Calculated properties

Calculations on Mo₃Ta₂ (space group P4/mmm) with DFT (r2SCAN) yield a calculated band-gap energy of 0.00 eV.
With DFT (r2SCAN), we obtain for CdMgO₂ (space group R3m) a formation energy from the elements of -1.96 eV/atom.
Calculations on Cd₄SeS₃ (space group R3m) with r²SCAN+rVV10 yield an average electron effective mass of 0.15 m_e.
With DFT (r2SCAN), we obtain for PtRhMnTi (space group F4̄3m) a Bader partial charge averaged over Ti sites of 1.58 e, a Bader partial charge averaged over Mn sites of 0.85 e, a Bader partial charge averaged over Rh sites of -0.91 e and a Bader partial charge averaged over Pt sites of -1.52 e.
Calculations on UHSeS (space group R3m) with hybrid DFT (HSE06) yield a calculated minimum direct energy gap of 1.90 eV.
With DFT (r2SCAN), we obtain for Zn₅Pd₆Mg (space group Cmmm) a zz component of the Mg electric-field-gradient tensor in its principal axis system of -0.55 ×10²¹ V/m², an electric field gradient asymmetry η at the magnesium nucleus of 0.07, a magnitude of the Mg quadrupole coupling constant of 2.64 MHz and a highest zero-field quadrupole resonance frequency of the Mg nuclei of 0.792 MHz.
With DFT (r2SCAN), we obtain for BaPd4Ge4 (space group I4/m) a ρλ figure of merit along the worst transport axis of 32.4 ×10⁻¹⁶ Ω m².
With DFT (r2SCAN), we obtain for Ga₂Na₂SiS₆ (space group Fdd2) a ⟨V_Bader⟩(Na) of 10.8 Å³, a ⟨V_Bader⟩(Ga) of 12.2 Å³, a ⟨V_Bader⟩(Si) of 5.6 Å³ and a ⟨V_Bader⟩(S) of 33.7 Å³.
With DFT (r2SCAN), we obtain for β-PrZnPO (space group R-3m) an average electron effective mass of 0.69 m_e.
Calculations on Ir₂NiFe (space group P4/mmm) with DFT (r2SCAN) yield a N(EF) with SOC of 0.74 per eV per atom and a cohesive energy per atom with spin-orbit coupling (SOC) of 5.59 eV/atom.
Calculations on Ca₂B₅ (space group C2/c) with DFT (r2SCAN) yield a B 2p PDOS per atom integrated over occupied states of 2.7 and a centroid of the occupied B 2p PDOS (EF = 0) of -4.42 eV.
Calculations on InAu₁₂Ag₃ (space group P6̄m2) with DFT (r2SCAN) yield a ρλ figure of merit along the worst transport axis of 12.0 ×10⁻¹⁶ Ω m².
Calculations on Pd₂SrAsP (space group I4mm) with DFT (r2SCAN) yield a P 3p PDOS per atom integrated over occupied states of 3.8 and a centroid of the occupied P 3p PDOS (EF = 0) of -4.21 eV.
With r²SCAN+rVV10, we obtain for PtNiTe₃ (space group R3̄m) a G of 27.8 GPa, a modulus of elasticity of 71.5 GPa, a Poisson's ratio σ of 0.29, a density of 9.22 g/cc, an incompressibility K of 45.9 GPa and an AU of 3.1.
Calculations on Li8NbO6 (space group P-1) with DFT (r2SCAN) yield an elastic tensor component C45 of 1.8 GPa, an elastic tensor component C46 of -17.8 GPa and an elastic tensor component C56 of -0.9 GPa.
Calculations on BaNi₃V₂O₁₀H₂ (space group R3̄m) with r²SCAN+U yield a zz component of the Ba electric-field-gradient tensor in its principal axis system of -17.6 ×10²¹ V/m², an electric field gradient asymmetry η at the barium nucleus of 0.00, a magnitude of the Ba quadrupole coupling constant of 100 MHz, a highest zero-field quadrupole resonance frequency of the Ba nuclei of 50.2 MHz, a zz component of the Ni electric-field-gradient tensor in its principal axis system of -9.24 ×10²¹ V/m² and an electric field gradient asymmetry η at the nickel nucleus of 0.09.
Calculations on Ti2FeRhSb2 (space group R3m) with DFT (r2SCAN) yield a Ti 3d PDOS per atom integrated over occupied states of 2.9, a centroid of the occupied Ti 3d PDOS (EF = 0) of -1.76 eV, a Fe 3d PDOS per atom integrated over occupied states of 6.9, a centroid of the occupied Fe 3d PDOS (EF = 0) of -2.14 eV, a Rh 4d PDOS per atom integrated over occupied states of 8.5 and a centroid of the occupied Rh 4d PDOS (EF = 0) of -3.03 eV.
With DFT (r2SCAN), we obtain for Ba4BiIr3O12 (space group C2/m) a logarithmic volume derivative of the magnetic moment of 1.64 and an incompressibility K of 108 GPa.
With DFT (r2SCAN), we obtain for PdRhNiZr (space group Pmmm) a reflectance at a wavelength of 450 nm of 65 %, a reflectance at a wavelength of 550 nm of 61 %, a reflectance at a wavelength of 633 nm of 57 % and a reflectance at a wavelength of 650 nm of 56 %.
Calculations on Sn₂Pd₄MgSc (space group R3̄m) with DFT (r2SCAN) yield a Sc 3d PDOS per atom integrated over occupied states of 1.8, a centroid of the occupied Sc 3d PDOS (EF = 0) of -2.75 eV, a Pd 4d PDOS per atom integrated over occupied states of 9.4, a centroid of the occupied Pd 4d PDOS (EF = 0) of -3.47 eV, a Sn 5s PDOS per atom integrated over occupied states of 1.4 and a centroid of the occupied Sn 5s PDOS (EF = 0) of -8.24 eV.
Calculations on Al₁₅AuPt₄La₅ (space group I4mm) with DFT (r2SCAN) yield a formation energy from the elements of -0.88 eV/atom.
Calculations on (NH4)2MoF6 (space group P-3m1) with r²SCAN+U+rVV10 yield an effective hole mass parallel to the ab plane of 13 m_e and a m*h,∥c of 12 m_e.
With r²SCAN+U, we obtain for RhNiKF₆ (space group Imma) a minimum Ni–F interatomic distance of 1.95 angstrom, a minimum Rh–F interatomic distance of 1.97 angstrom and a minimum K–F interatomic distance of 2.72 angstrom.
With DFT (r2SCAN), we obtain for Pd₃Ba₄ (space group I4̄3d) an elastic tensor component C11 of 49.6 GPa, an elastic tensor component C12 of 15.3 GPa and an elastic tensor component C44 of 8.6 GPa.
With DFT (r2SCAN), we obtain for AgIr₂Mg₃Y₃ (space group P6̄2m) a Drude plasma frequency of 3.26 eV, a vF,rms of 3.73 ×10⁵ m/s, a resistivity–mean free path product (ρλ) of 19.5 ×10⁻¹⁶ Ω m², an ωp,min of 2.68 eV, a maximum plasma frequency of 4.17 eV and a ρ × λ (best axis) of 11.4 ×10⁻¹⁶ Ω m².
Calculations on ZnPd₂Hf (space group Fm3̄m) with DFT (r2SCAN) yield a Re(ε) at 633 nm of -2.8 and an imaginary permittivity ε″ at 633 nm of 4.5.
Calculations on InPdSr₂O₆ (space group P2₁/c) with DFT (r2SCAN) yield an elastic tensor component C44 of 65.2 GPa, an elastic tensor component C55 of 57.4 GPa, an elastic tensor component C66 of 61.2 GPa, an elastic tensor component C15 of -2.7 GPa, an elastic tensor component C25 of 0.8 GPa and an elastic tensor component C35 of -0.2 GPa.
Calculations on Zn₄RuLa (space group Pmma) with DFT (r2SCAN) yield a magnitude of the Ru quadrupole coupling constant of 139 MHz and a highest zero-field quadrupole resonance frequency of the Ru nuclei of 39.1 MHz.
With DFT (r2SCAN), we obtain for Hf₂NiS₄ (space group Fd3̄m) a Drude plasma frequency of 1.14 eV, a vF,rms of 2.30 ×10⁵ m/s and a resistivity–mean free path product (ρλ) of 92.8 ×10⁻¹⁶ Ω m².
With hybrid DFT (HSE06), we obtain for PbSr₂Ge₂ (space group Cmmm) a calculated band-gap energy of 0.00 eV.
Calculations on Ag₃Zr₄ (space group I4/mmm) with DFT (r2SCAN) yield a 4d-projected local density of states at the Fermi level per eV per zirconium atom of 0.57 and a 4d-projected local density of states at the Fermi level per eV per silver atom of 0.038.
Calculations on Sn₄Ga₃ZnBa₂ (space group P4̄m2) with DFT (r2SCAN) yield a zz component of the Ba electric-field-gradient tensor in its principal axis system of 0.76 ×10²¹ V/m², an electric field gradient asymmetry η at the barium nucleus of 0.28, a magnitude of the Ba quadrupole coupling constant of 4.35 MHz, a highest zero-field quadrupole resonance frequency of the Ba nuclei of 2.20 MHz, a zz component of the Zn electric-field-gradient tensor in its principal axis system of -0.62 ×10²¹ V/m² and an electric field gradient asymmetry η at the zinc nucleus of 0.00.